Calculated properties

1. MgInSnSb [P4mm], +1.5% uniaxial strain along [001], other dimensions held: r2SCAN-L E_strain -1.051 meV atom⁻¹, uniaxial stress (tension positive) 0.611 GPa
2. Cr2MoTe6 [C2/m]: PBEsol+DMFT largest persistent d-electron local moment in the paramagnet 2.934 μ_B, largest instantaneous d-shell moment m_inst 3.258 μ_B
3. TiMoTaC3 [P3m1], -2% uniaxial strain along [0001]: PBEsol calculated Eg 0.00 eV
4. H4Hg2N2BrCl [Pmm2], +2.4% biaxial strain in the (001) plane: r2SCAN E_strain 2.426 meV atom⁻¹, direction-averaged in-plane stress σip (positive for tension) 1.107 GPa
5. Y6P3As2Bi [C2/m]: HSE06 calculated Eg 0.00 eV
6. Mn3Fe2Co [Cm]: BEEF-vdW DOS within ~0.2 eV of EF 1.258 states/eV per atom, degree of spin polarisation around EF 35.77 %, largest on-site spin moment 2.180 μ_B
7. BaAu2SiSe4 [I222]: HSE06 formation energy -0.86 eV per atom
8. TaCo3Al2 [P4/mmm]: PBEsol DOS within ~0.2 eV of EF 0.515 states/eV per atom, arithmetic mean of the Voigt and Reuss shear moduli 113.7 GPa, polycrystalline Young's modulus (Hill) 289.1 GPa, C11 345.8 GPa, C12 139.1 GPa, C13 147.7 GPa
9. Ti8NiZn3 [P4/mmm]: PET-OMat-S (machine-learned potential) (remark: without LO-TO splitting) ω_max(Γ) 282 cm^-1
10. FeCuC5N6O [I4mm]: r2SCAN volume 19.5 Å³/atom
11. SnSiO3 [Cmcm]: PBEsol lowest zone-center optical phonon frequency (negative if imaginary) 62.36 cm^-1, photon energy at which the absorption coefficient reaches 10 μm⁻¹ 0.225 eV, spectral reflectance at 589 nm 8.622 %, index of refraction n for 589 nm light 1.804, k at 589 nm 0.184, index of refraction n for 193 nm light 2.163
12. monoclinic BaBiO3 [C2/m], at 6 GPa: HISS calculated lowest direct bandgap 2.724 eV